DFT results

M08-HX run on GaSi3C3N in Pm, #6 finished: computed band-gap energy = 6.09 eV
DFT-PBEsol run on Ta-Rh-Ru-Cu compound TaRhRuCu in F-43m, #216 (remark: without LO-TO splitting) finished: top zone-centre optical mode = 203 cm-1
SevenNet-l3i5 (machine-learned potential) run on V2Pt3Zn in P4/mmm, +0.75% uniaxial strain along [001] finished: frequency of the lowest Γ-point optical mode (negative values denote imaginary frequencies) = 59.75 cm-1
PET-OMat-S (machine-learned potential) run on OsP4 in C2221 finished: cell volume per atom = 15.9 Å³ per atom
r²SCAN+D3(BJ)-ATM run on LiBC4N4 in P-43m, #215 finished: computed minimum vertical band gap = 6.981 eV
r²SCAN+rVV10 run on Ge2Sn2S3Te in Amm2, #38 finished: computed band-gap energy = 0.48 eV
DFT-r2SCAN run on Ba2LaNbO6 in C2/m, +2% uniaxial strain along [010], other dimensions held finished: E_strained − E_unstrained = 3.895 meV/atom, longitudinal stress in uniaxial tension (+) or compression (−) = 3.793 GPa
AM05 run on scandium iron oxide Sc3FeO in Pm-3m, #221 finished: net magnetic moment μ = 0.24 μB per atom